First-principles data

With r2SCAN, we obtain for ordered ZrSe0.5S0.5 (Pc) a mean S–neighbor distance (6 nearest neighbors) of 2.687 angstrom and a mean Se–neighbor distance (6 nearest neighbors) of 2.703 angstrom.